Computed values

Co3Fe2Si (No. 65) by r2SCAN meta-GGA → net magnetic moment μ 1.79 Bohr magnetons per atom
Ga2Fe6C (No. 123) by r2SCAN meta-GGA → volume per atom 11.6 Å^3/atom
MnNi2Te3 (No. 59) by r2SCAN+rVV10 → volume per atom 22.0 Å^3/atom
NaGe2N3 (No. 36) by r2SCAN meta-GGA → calculated E_g (direct) 3.14 eV
(112) ZnHfGe2 surface (No. 129) by RPBE → E_ads(H) from RPBE -0.01 eV
(110) TlSc3N surface (No. 221) by r2SCAN+rVV10 → surface energy γ 1.99 J m-2
InI (No. 63) by optB86b-vdW → formation energy -0.49 eV/atom; vs observed: formation enthalpy = -116.3 kJ/mol, or -0.6027 eV/atom (298 K)
GaGeSe (R-3m) by HSE06 hybrid DFT → calculated band gap 1.04 eV
gamma-Ca3P2O8 by r2SCAN+rVV10 → shear elastic modulus 55 GPa, modulus of elasticity in tension 143 GPa; vs observed: Ca3P2O8 (hexagonal, R3c): Young's modulus = 100 GPa (ceramic)
(121) PtTi3C surface (No. 74) by r2SCAN meta-GGA → surface energy γ 2.40 J m-2
NpBa6O8 (No. 225) by r2SCAN meta-GGA (remark: the magnetic order is undecided) → net magnetic moment μ 0.00 Bohr magnetons per atom
zinc-blende InSb (No. 216) by HSE06 hybrid DFT (remark: without spin-orbit coupling) → calculated band gap 0.26 eV; vs observed: band gap = 0.18 eV (sphalerite, at Γ)
(001) CuYBaTe3 surface (No. 63) by r2SCAN+rVV10 → surface energy γ 0.61 J m-2
Au2DySi2 (No. 139) by r2SCAN meta-GGA → elongation of the equilibrium crystal shape 1, equilibrium crystal shape (ECS) flatness 1.385, fraction of the Wulff shape covered by the predominant {hkl} family 64 %, area-averaged γ of the equilibrium crystal shape (ECS) 0.95 J m-2, energy of formation of a 5 nm nanocrystal -0.458 eV/atom, degree of sphericity of the equilibrium crystal habit 0.92
ReP4 (P-1) by HSE06 hybrid DFT → calculated E_g (direct) 0.53 eV, calculated band gap including spin-orbit coupling 0.22 eV
Cr2MgSe4 (No. 227) by HSE06 hybrid DFT → calculated band gap 1.56 eV
GaSbTe2 (R3m) by r2SCAN+rVV10 → D_calc 5.96 g/cm³, decomposition energy (negative if stable) 199 meV per atom, energy of cohesion 2.78 eV/atom, D(E_F) 0.01 per eV per atom
InPt12Mn3 (No. 229) by r2SCAN meta-GGA → volume per atom 15.3 Å^3/atom
kesterite SnZnCu2S4 by r2SCAN+rVV10 → net magnetic moment μ 0.00 Bohr magnetons per atom
IrZn4Cd11Te16 (No. 121) by r2SCAN+rVV10 → formation energy -0.42 eV/atom
AlGeTe3 (P-31m) by r2SCAN+D4 → net magnetic moment μ 0.00 Bohr magnetons per atom
InGe2Sb (I-42d) by DFT (PBEsol) → volume per atom 28.9 Å^3/atom
(120) In9Ni4Tb11 surface (No. 65), no spin by r2SCAN meta-GGA → work function φ 3.59 eV
inverse spinel TiMg2O4 (No. 74) by DD-RSH-CAM → calculated band gap 6.11 eV